transition-state theory on RPBE with PBEsol's prefactor gives a single Cu adatom at a close-packed step on Cu(100) with Ta in every other edge site (remark: the same calculation in r2SCAN+rVV10 missed its lab check on barriers; the added element's arrangement is assumed; the prefactor is assumed, and may be tenfold off; only a scale, as the barrier is under 3 kT) a per-path rate constant for interlayer exchange down the step at 400 °C of 3.1e+11 s⁻¹.
transition-state theory on PBEsol with r2SCAN+rVV10's prefactor gives a single Ir adatom at an A-type step on Ir(111) with 50% Sn in the edge row, at every other site (remark: the same calculation in r2SCAN+rVV10 missed its lab check on barriers; the adatom is metastable, as it's lower once it enters or rearranges the surface; the added element's arrangement is assumed; the prefactor is assumed, and may be tenfold off; only a scale, as the barrier is under 3 kT) a per-path rate constant for interlayer exchange down the step at 25 °C of 1.2e+11 s⁻¹, a per-path rate constant for interlayer exchange down the step at 100 °C of 2.2e+11 s⁻¹, a per-path rate constant for interlayer exchange down the step at 250 °C of 4.2e+11 s⁻¹ and a per-path rate constant for interlayer exchange down the step at 400 °C of 6.2e+11 s⁻¹.
transition-state theory on r2SCAN+rVV10 with RPBE's prefactor predicts that a single Ir adatom at a close-packed step of fcc Co(100) (remark: this method missed its lab check on barriers; the adatom is metastable, as it's lower once it enters or rearranges the surface; the prefactor is assumed, and may be tenfold off) has a per-path rate constant for interlayer exchange down the step at 25 °C of 1.4 s⁻¹, a per-path rate constant for interlayer exchange down the step at 100 °C of 410 s⁻¹, a per-path rate constant for interlayer exchange down the step at 250 °C of 250000 s⁻¹ and a per-path rate constant for interlayer exchange down the step at 400 °C of 8.9e+06 s⁻¹.
transition-state theory on RPBE with r2SCAN+rVV10's prefactor predicts that a single Mo adatom at a close-packed step on Mo(110) with Sn in every other edge site (remark: the same calculation in r2SCAN+rVV10 missed its lab check on barriers; the adatom is metastable, as it's lower once it enters or rearranges the surface; the added element's arrangement is assumed; the prefactor is assumed, and may be tenfold off) has a per-path rate constant for interlayer exchange down the step at 25 °C of 28 s⁻¹, a per-path rate constant for interlayer exchange down the step at 100 °C of 4300 s⁻¹, a per-path rate constant for interlayer exchange down the step at 250 °C of 1.3e+06 s⁻¹ and a per-path rate constant for interlayer exchange down the step at 400 °C of 3.2e+07 s⁻¹.